With r2SCAN molecular dynamics, we obtain for the recoil ejection of Ta from the surface of bare cubic TaN(100) (kick along the outward normal to the Ta atom, which has 5 Ta-N bonds to the surface and lies 0.35 Å below the highest atom, 0.77 nm² cell at 0 K, one trajectory after a recoil of 9.477 eV) a m(Ta) within the atomic spheres at t = 16.41 fs of 0.56 μB, a m(Ta) within the atomic spheres at t = 36.06 fs of 1.34 μB, a m(Ta) within the atomic spheres at t = 55.71 fs of 1.63 μB, a m(Ta) within the atomic spheres at t = 78.17 fs of 2.12 μB, a m(Ta) within the atomic spheres at t = 109.04 fs of 2.45 μB and a m(Ta) within the atomic spheres at t = 151.15 fs of 2.17 μB.